First-principles data

With DFT-r2SCAN, we obtain for Cr2MgPd8 [C2/m] a mean atoms-in-molecules (AIM) basin volume for Mg of 5.4 Å³, a mean atoms-in-molecules (AIM) basin volume for Cr of 10.8 Å³ and a mean atoms-in-molecules (AIM) basin volume for Pd of 17.1 Å³.

With DFT-r2SCAN, we obtain for Al3CoNi12 [P4/mmm] a d(log moment)/d(log volume) of 0.77 and a bulk modulus (K) of 205 GPa.

Calculations on Cs2LaInCl6 [P21/c] with r²SCAN+rVV10 yield a number of electrons in occupied 5p states per Cs atom of 6.0, a mean energy of the filled cesium 5p states measured from the valence band edge of -7.50 eV, a number of electrons in occupied 5d states per La atom of 1.6, a number of electrons in occupied 4f states per La atom of 0.2, a mean energy of the filled lanthanum 4f states measured from the valence band edge of -2.27 eV and a number of electrons in occupied 5s states per In atom of 1.9.

With DFT-r2SCAN, we obtain for CoGeZr2 [Pmn21] a cobalt electric field gradient (V_zz) of 4.09 ×10²¹ V/m², a quadrupole asymmetry parameter for cobalt of 0.60, an abs(C_Q) for Co of 41.5 MHz, a highest Co NQR frequency of 8.56 MHz, a germanium electric field gradient (V_zz) of -3.49 ×10²¹ V/m² and a quadrupole asymmetry parameter for germanium of 0.88.

With DFT-r2SCAN, we obtain for MgNi4P2 [R-3m] a number of electrons in occupied 3d states per Ni atom of 8.9, an E_F-referenced center of mass of the occupied Ni 3d partial DOS of -2.43 eV, a number of electrons in occupied 3p states per P atom of 4.0 and an E_F-referenced center of mass of the occupied P 3p partial DOS of -5.55 eV.

With DFT-r2SCAN, we obtain for Ag4Zn2Ga [Cmmm] a density of states at the Fermi energy of 0.30 per eV per atom.

Calculations on C10H14Cl2CoN2O2 [P-1] with r²SCAN+rVV10 yield a number of electrons in occupied 2p states per C atom of 2.9, a mean energy of the filled carbon 2p states measured from the valence band edge of -5.68 eV, a number of electrons in occupied 2p states per O atom of 5.0, a mean energy of the filled oxygen 2p states measured from the valence band edge of -5.78 eV, a number of electrons in occupied 3p states per Cl atom of 5.7 and a mean energy of the filled chlorine 3p states measured from the valence band edge of -2.30 eV.

Calculations on In5ICl4 [C2/m] with r²SCAN+SOC yield a spin splitting of the valence band of 0.00 meV, a linear-in-k valence-band spin-splitting parameter of 0.00 eV Å, a conduction-band spin splitting of 0.00 meV and a linear spin-splitting coefficient of the conduction band of 0.00 eV Å.

With DFT-r2SCAN, we obtain for ScInF4 [C2/c] an energy separation between the two highest valence bands of 1.81 eV.

Calculations on C2FeO6Rb [R-3] with r²SCAN+SOC yield a MAE/V of 0.026 MJ/m³ and a magnetic anisotropy energy (MAE) of 0.021 meV per magnetic atom.

Calculations on InNdPt4 [F-43m] with DFT-r2SCAN yield a density of states at the Fermi energy of 0.54 per eV per atom.

Calculations on CGeNbTi [P-6m2] with DFT-r2SCAN yield a G of 71.7 GPa, a Young's modulus (Y) of 190 GPa, a Poisson's ratio σ of 0.33, a volumetric mass density of 6.79 g/cm3, a bulk modulus (K) of 184 GPa and a universal anisotropy of 1.7.

Calculations on ErNaO12P4 [P21/c] with r²SCAN shifted to the HSE06 gap yield a refractive index along the b axis at 589 nm of 1.60, an index of refraction along a at a wavelength of 589 nm of 1.60 and an index of refraction at 589 nm for light polarized perpendicular to the ab-plane of 1.63.

Calculations on Ag3Sc4Sn [P4/mmm] with DFT-r2SCAN yield a number of electrons in occupied 3d states per Sc atom of 1.9, an E_F-referenced center of mass of the occupied Sc 3d partial DOS of -1.86 eV, a number of electrons in occupied 4d states per Ag atom of 9.7, an E_F-referenced center of mass of the occupied Ag 4d partial DOS of -5.35 eV, a number of electrons in occupied 5s states per Sn atom of 1.5 and an E_F-referenced center of mass of the occupied Sn 5s partial DOS of -7.99 eV.

Calculations on Au2S [Pn-3m] with DFT-r2SCAN yield a formation energy per atom of -0.11 eV per atom.

With DFT-r2SCAN, we obtain for recoil-free γ-ray resonance absorption by gadolinium-155 in C3Gd2Mo2 [C2/m] a gadolinium isomer shift δ_IS (rel. to source in SmPd3 matrix) of 0.44 mm/s, a Gd Mössbauer quadrupole coupling constant e²qQ of -3.89 mm/s, a gadolinium electric field gradient (V_zz) of -8.85 ×10²¹ V/m² and a quadrupole asymmetry parameter for gadolinium of 0.55.

Calculations on Pr2(HPO3)3·H2O [P21/c] with DFT-r2SCAN yield a B/G ratio of 1.98, a v_l of 4.93 km s⁻¹, a transverse elastic wave velocity v_t of 2.71 km s⁻¹, an average sound speed v_avg of 3.02 km s⁻¹, a θ_Debye of 392 K and a minimum lattice thermal conductivity κ_min of 1.1 W m⁻¹ K⁻¹.

Calculations on Au2ScY [P4/mmm] with DFT-r2SCAN yield a wavelength of the reflectance dip of 480 nm and a minimum reflectance of the dip of 28 %.

With DFT-r2SCAN, we obtain for Cu3Zn [P63/mmc] a reflectivity at 450 nm of 63 %, a reflectivity at 550 nm of 78 %, a reflectivity at 633 nm of 85 % and a reflectivity at 650 nm of 86 %.

With DFT-r2SCAN, we obtain for CaN3Ru [P2/m] a density of states at the Fermi energy of 0.39 per eV per atom.

Calculations on CsYb3Se4 [P63/mmc] with r²SCAN+rVV10 yield a μ_0M_s of 0.052 T and an electron spin polarisation at ε_F of -100 %.

With DFT-r2SCAN, we obtain for Al3Co2PtZr3 [P-62m] an unscreened free-electron (Drude) plasma energy of 2.70 eV, a smallest principal Drude plasma energy ħω_p of 1.80 eV, a lowest plasmon frequency of 16.84 eV, a solar energy absorption of an opaque layer of 44 %, a visible light transmission (VLT) through a 10 nm film of 15 % and a bandwidth of hyperbolic dispersion of 0.00 eV.

Calculations on Na3AgZr2Se6 [C2/m] with r²SCAN shifted to the HSE06 gap yield an index of refraction at 589 nm for light polarized perpendicular to the ab-plane of 2.90, an index of refraction along a at a wavelength of 589 nm of 3.95 and a refractive index along the b axis at 589 nm of 4.03.

With DFT-r2SCAN, we obtain for CaGeMg [P-62m] a B/G ratio of 1.13, a v_l of 5.82 km s⁻¹, a transverse elastic wave velocity v_t of 3.71 km s⁻¹, an average sound speed v_avg of 4.08 km s⁻¹, a θ_Debye of 427 K and a minimum lattice thermal conductivity κ_min of 0.91 W m⁻¹ K⁻¹.

Calculations on ClCsPaSe2 [P21/m] with r²SCAN+rVV10 shifted to the HSE06 gap yield a calculated offset of the absorption onset above the band gap of 0.07 eV, a direct optical absorption onset E_onset at 10 μm⁻¹ of 4.51 eV, a direct contribution to the absorption coefficient at 589 nm of 0.00 per μm and a η_max of an ideal 0.5 μm thick solar cell (direct transitions only) of 11.6 %.

Calculations on AuMgZn [P-62m] with DFT-r2SCAN yield an abs(C_Q) for Zn of 7.02 MHz and a highest Zn NQR frequency of 2.06 MHz.

With r²SCAN+rVV10, we obtain for PaRb3S6Sn2 [C2/m] a V/N of 28.3 A^3/atom.

With DFT-r2SCAN, we obtain for NiSc6Si2 [P-62m] a CIE L* of 72, a CIE a* of -6, a CIELAB b* (+ yellow, − blue) of -3 and a C*_ab of 7.

With DFT-r2SCAN, we obtain for AgAuBa6Rh [P-31c] a resistivity–mean free path product along the worst axis of 46.5 ×10⁻¹⁶ Ω m².

With DFT-r2SCAN, we obtain for AgF6HfNa [P-31c] an energy separation between the two highest valence bands of 0.00 eV.

Calculations on Cl6CsGeSc [P312] with DFT-HSE06 yield a calculated band gap of 4.37 eV.

With DFT-r2SCAN, we obtain for AuIn3Pd12 [P4/mmm] an average interband contribution to Im(ε) in the 800–2500 nm range of 52.